Hf on Al's site next to a vacancy of Al in alpha-Al2O3 (R-3c) (charge -3, spin 1/2, about C1 symmetry) was studied in DFT-HSE06, where its total spin population on the Al atoms equals 0.04 electrons, its total spin population on the Hf atoms equals 0.67 electrons and its total spin population on the O atoms equals 0.29 electrons.
Within HSEsol, a defect pair of Si-site P and Si-site Ga (PSi–GaSi) in low quartz (SiO₂) (global-minimum configuration found for each charge state) (remark: not checked against measurements) is found to have a relaxation volume of the defect with charge 0 of 0.2 Å^3, a strain derivative of the formation energy in charge state 0 under tensile biaxial strain in the (001) plane of -4 meV/%, a lowest slope of formation energy vs. tensile strain among defect orientations, uniaxial stress along [100], charge 0 of -23 meV/% and a maximum ∂E_form/∂ε over orientations, uniaxial tension along [100] with lateral relaxation, charge state 0 of 25 meV/%.
gaseous Ta(NMe2)4 (name: tetrakis(dimethylamido)tantalum) was studied in binary-encounter-Bethe (BEB) theory on G0W0 levels//ωB97X-D3(BJ) (remark: not checked against measurements), where its total electron-impact ionization cross section at 8 eV equals 0.850 Å², its total electron-impact ionization cross section at 10 eV equals 2.54 Å², its total electron-impact ionization cross section at 12 eV equals 4.53 Å², its total electron-impact ionization cross section at 15 eV equals 8.76 Å², its total electron-impact ionization cross section at 20 eV equals 18.0 Å² and its total electron-impact ionization cross section at 30 eV equals 30.9 Å².
Sb-site Zn (ZnSb) in BiSbTe₃ (No. 10) (chemically ordered alloy) was studied in DD-RSH-CAM + a hydrogenic model with r2SCAN's band mass (remark: an unsure finite-size correction; spin-orbit coupling matters here, and is left out; this method missed its lab check), where its ε(1-/0) − Ev equals 0.00 eV and its Ec − ε(1-/0) equals 0.47 eV.
A surface O atom (bonded to 2 Hf, and to Ti of the adsorbate; 0.2 Å above the adsorbate-free surface's top heavy atom) beside reacted TiI4 (split into I3Ti (on Hf and O) and I (on Hf)) on clean (1̄11)-oriented monoclinic HfO₂ surface (areal coverage of 0.76 per square nanometer) was studied in r2SCAN ΔSCF on r2SCAN+rVV10 geometries (remark: its lab check passed, but had no case like this; other products may be lower), where its O 1s core-level binding energy (CLBE, from the surface's pre-adsorption vacuum level, aligned to one measured peak) equals 536.15 eV, its ΔEB(O 1s) relative to the substrate line equals 0.66 eV, its initial-state component of the O 1s binding energy shift with respect to the substrate line equals 0.94 eV and its final-state contribution to the O 1s core-level shift relative to the substrate peak equals -0.28 eV.
Within r2SCAN+rVV10, an antiparallel bilayer of GaSe-type AlSe on GaSe in AbbA CbbC stacking (anion positions in capital letters, lowest plane first, strained to remove the lattice mismatch) (remark: not checked against measurements) is found to have a total energy relative to AbbA BaaB stacking of 2.54 meV per unit cell, an interlayer distance between facing atomic planes of 3.338 Å, a change in electrostatic potential from the bottom vacuum to the top vacuum of 44.4 mV, an interlayer C-mode frequency (rigid-layer approximation) of 13.4 cm-1, a rigid-layer breathing mode frequency of 25.4 cm-1 and a Δne transferred from the lower to the upper layer of -1.07 ×10¹² cm⁻².
H₂O* → OH* + H* on Cp-precovered Ir(111) (1.9 Cp/nm²) (surface cell area 1.61 nm²) was studied in RPBE//rev-vdW-DF2 (remark: the layer has a lower arrangement that the search missed; counts from the reactant's rearranged layer; the top may be too high, as its layer is in a higher form than the reactant's; it binds differently on the clean surface; the clean surface's cell may differ in width), where its ΔETS relative to the clean surface (gas-phase reference for both) equals 0.00 eV.
Within optB88-vdW//rev-vdW-DF2, the reaction Co(acac)3* + O* → Co(acac)2* + CH3C(O)2CHC(CH3)O* on Co(0001) (acac: acetylacetonate) (remark: this method puts whole depositions too far uphill) is found to have an energy of reaction with all species adsorbed separately of 0.45 eV.
Within rev-vdW-DF2, gaseous HfC16H40N4Si2, the monomer of Hf2(C8H20N2Si)4 (C8H20N2Si has SMILES CC(C)[N-][Si](C)(C)[N-]C(C)C) (from the solid, SG P21/c, 4 formula units in the primitive cell, packing transferred from the Zr analogue (hypothetical)) is found to have a total dipole moment μ_tot of 0.21 D.
Within optB88-vdW//rev-vdW-DF2, the surface step MoF₅* + Zn* → MoF₄* + ZnF* on an Mo(110) slab carrying 14.3 preadsorbed Zn atoms per nm² (surface cell area 1.12 nm²) (remark: the same calculation in rev-vdW-DF2 missed its lab check on clean surfaces' barriers; the saddle has no imaginary mode on a rigid slab; the barrier may be too low, as DFT didn't follow the whole path; a lower minimum lies just before the saddle; DFT didn't follow the whole path; the top lies below the separated reactants or products) is found to have an activation energy relative to the separately adsorbed reactants of -0.06 eV.
Al-site Sr (SrAl) in Al₈SbAs₇ (No. 216) (ordered-alloy host, Wyckoff position 16e, coordinated by 4 As atoms (mean bond length 2.48 Å)) was studied in DFT-r2SCAN, where its Bader charge of the Sr atom in charge state -1 equals 1.41 e.
Hf(MeCp)(CH3) adsorbed on Hf/N-terminated HfN(100) was studied in rev-vdW-DF2 (remark: this method missed its lab check), where its E_f [reference phases: Hf(s), CH₄(g), H₂(g)] equals 4.83 eV.
Within DFT-r2SCAN, an In atom (neighbours O at 2.10, 2.17, 2.18 and 2.20 Å; H at 1.83 Å; nearest metal In at 3.25 Å; 1.83 Å from the defect) at an O vacancy holding one H (charge 0; as H on metal; the missing O was bonded to 3 In; nearest metals In at 2.0 Å, In at 2.3 Å, Zn at 2.8 Å, In at 2.8 Å and Zn at 3.2 Å) in indium zinc oxide (amorphous, 1 In per 1 Zn) (remark: a learned potential made the glass; it may ionize in a larger cell; this form is never the stable one in HSE06) is found to have a site-projected s spin magnetisation (PAW sphere) of -0.002 electrons, a p component of the local spin magnetization in the PAW sphere of 0.000 electrons and a net spin of d character in the atom's projector augmented-wave sphere of 0.003 electrons.
Within r2SCAN+rVV10, layered hexagonal phase of Al₀.₇₅Sc₀.₂₅N containing magnesium at 2.08% and zirconium at 2.08% of the cation sites, constrained to stay flat (stress-free, Al₃₄Sc₁₂ZrMgN₄₈ SQS supercell, one configuration) is found to have an average effective coordination number of Al of 4.5, a mean bond distance of Al to its bonded neighbours of 1.969 Å, an average effective coordination number of Sc of 4.9, a mean bond distance of Sc to its bonded neighbours of 2.106 Å, an average effective coordination number of Mg of 4.7 and a mean bond distance of Mg to its bonded neighbours of 2.079 Å.
An In atom (in C2H6In; bonded to 2 C, and to 2 O of the surface) of the adsorbed product of the step O-H* + InMe3 → O-InMe2* + CH4 on bixbyite-phase In₂O₃(111) after hydroxylation, with 3.4 OH/nm² in bridging positions (areal coverage of 0.56 per square nanometer) was studied in HSE06 ΔSCF on r2SCAN+rVV10 geometries (remark: its lab check passed, but had no case like this; its calibration, in a metal, may not carry over; the product may have lower forms), where its In 3d5/2 core-level binding energy (CLBE, from the surface's pre-adsorption vacuum level, aligned to one measured peak) equals 448.77 eV.
Within harmonic transition-state theory on rev-vdW-DF2, the reaction cyclo[C(CHCH2)CH(O)CHCHCH]* → cyclo[C(CHCH)CH(O)CHCHCH]* + H* on Rh(100) (remark: this method missed its lab check on barriers) is found to have a log10 kf(200 °C) in s⁻¹ of 8.6, a log10 kf(300 °C) in s⁻¹ of 9.4, a log10 kf(400 °C) in s⁻¹ of 9.9 and a base-10 logarithm of the per-site reverse rate constant in s⁻¹ at 300 °C and unit coverages of 8.3.